Computed values

At the RPBE on r2SCAN geometries level, Cr migration by the vacancy mechanism in NbN (P-6m2) (on Nb's site, paired with a vacancy of Nb) (remark: not checked against measurements) shows a solute-vacancy binding energy (positive if they attract) of -0.02 eV.

At the HSE06 ΔSCF on r2SCAN+rVV10 geometries level, a C atom (in C12H33N4Zr; bonded to 2 H, N and C; C-N 1.49 Å, C-C 1.51 Å) of reacted Zr(NEtMe)4 (turned into C12H33N4Zr (with H from the slab, on O)) on β-Si₃N₄ (0001) facet functionalized with OH at 6.0/nm² and NH at 6.0/nm² (adsorbed at an areal density of 0.67/nm²) (remark: not checked against measurements; the surface is metastable, as it has a lower form; other products may be lower) shows a core-level C 1s binding-energy shift (relative to C bonded to 2 H, N and C in gaseous Zr(NEtMe)4) of 0.75 eV.

According to DFT (r2SCAN), a V_Si-3H complex near the HfO₂/Si(001) interface (distance from interface 1 3.1 Å, within Si, upper (001) face adjoining HfO₂) (remark: one site in one model; this method missed its lab check) has a Si-H bond length (charge state 0) of 1.485 Å, a harmonic Si-H stretch wavenumber (charge state 0) of 2211 cm-1, an anharmonic Si-H stretch wavenumber (charge state 0) of 2138 cm-1, a harmonic Si-D stretch wavenumber (charge state 0) of 1591 cm-1 and an anharmonic Si-D stretch wavenumber (charge state 0) of 1553 cm-1.

According to LC-ωPBE-D3(BJ)/SMD//B3LYP-D4, the oxidation of the Si–H bond in the silicon cluster model SiH(SiH₃)(OH)–H by HO₂⁻ in aqueous solution (3 additional explicit water molecules, 1 M etchant, stepwise oxidation) (remark: this method missed its lab check) has a Gibbs energy barrier at 25 °C (largest rise from the reactants or any minimum reached first) of 83.2 kJ/mol and a log10 of the Eyring rate per bond in s⁻¹ (25 °C, 1 mol/L of etchant) of -1.8.

According to DFT (r2SCAN), an O atom (bonded to 3 Ga; 2.58 Å from the defect) at an O vacancy holding one H (charge -1; as H on metal; the missing O was bonded to 1 In and 2 Ga; nearest metals Ga at 1.3 Å, Ga at 1.8 Å, In at 2.4 Å, Ga at 3.1 Å and Ga at 3.6 Å) in amorphous In-Ga oxide (In:Ga = 1:5) (remark: not checked against measurements; a learned potential made the glass; the structure isn't a minimum in HSE06; it may ionize in a larger cell; metals trap two of the electrons, and in HSE06 such forms are almost never as stable as charge +1; without the cell's charged background, about 0.2 eV higher per unit of positive charge; with the core hole its sign may differ) has an initial-state O 1s binding-energy shift (relative to its element's mean in the defect-free film) of -0.66 eV and an initial-state O 1s binding-energy shift (relative to the same atom without the defect) of 0.00 eV.

At the HSE06 on r2SCAN geometries level, a Zn atom (bonded to 5 O; to 3 O without the defect; 2.59 Å from the defect) at interstitial H (charge +1; as a hydroxyl; nearest metals Zn at 2.4 Å, Ga at 2.4 Å, Ga at 2.6 Å, Zn at 2.6 Å and Ga at 2.8 Å) in Ga-Zn-O in the amorphous phase (Ga:Zn at. ratio 2:1) (remark: such values missed their lab check; a learned potential made the glass; includes a lasting rearrangement of the glass) shows a quadrupole coupling C_Q of ⁶⁷Zn of 27.8 MHz.

According to r2SCAN+rVV10, initially bare tetragonal SrTiO3(001), TiO2-ended, after replacing 2.5 O per nm² by 2 Br each (1.21 nm² cell) (remark: a rebuilt layer, which a real surface needn't reach) has a number of broken back bonds in the cell of 6.

At the r2SCAN on HSE06 geometries level, the F-vacancy pair (F_O–V_O) in tetragonal zirconium orthosilicate (I4₁/amd) (charge -2, spin 1/2, about Cs symmetry, nucleus: Si with 4 O at 1.63 to 1.67 Å, 2.8 Å from the atom with the most spin) (remark: the isotropic part lacks core polarization) shows an isotropic ²⁹Si hyperfine coupling a of 4.17 MHz and an axial ²⁹Si hyperfine coupling b (A∥ = a + 2b) of 0.58 MHz.

At the r2SCAN with a full core hole level, the mean spectrum of 8 random O atoms in amorphous 2:1:1 indium-gallium-zinc oxide (defect-free quenched configuration #7, spectral broadening 1 eV, measured ZnO peak used as the energy calibration standard) (remark: not checked against measurements; a learned potential made the glass) shows a peak cross-section of the O K-edge absorption (1st of 2 peaks) of 0.92 Mb and a peak cross-section of the O K-edge absorption (2nd of 2 peaks) of 0.81 Mb.

At the DD-PBE0 on HSE06 geometries level, the F-Ge pair (F_O–Ge_Al) in α-aluminium oxide (q = -1, S = 1/2, approximately C1 symmetry) (remark: this charge is never the stable one) shows a net spin on all the Al atoms of 0.06 electrons, a net spin on all the F atoms of 0.02 electrons, a net spin on all the Ge atoms of 0.56 electrons and a net spin on all the O atoms of 0.36 electrons.

According to r2SCAN+rVV10, the reaction O-H* + GaMe3 → O-GaMe2* + CH4 (first ligand exchange) on monoclinic HfO₂(-111) bearing 2.3 terminal OH and 2.3 bridging OH per nm² (hydroxylated) (periodic cell with a 1.31 nm² cross section) (remark: not checked against measurements) has a reaction energy (from the separated reactants to the separated products, at the best site found) of -2.24 eV.

According to r2SCAN+rVV10//rev-vdW-DF2, the reaction Ru(C2H5)Cp(CO)2* → RuCp(CO)2* + C2H5* on Ru(0001) precovered with 7.5 NH per nm² (simulation cell of 1.59 nm² in the surface plane) (remark: the same calculation in rev-vdW-DF2 missed its lab check on clean surfaces' barriers; the layer has a lower arrangement that the search missed) has an activation barrier from the adsorbed reactant of 1.02 eV.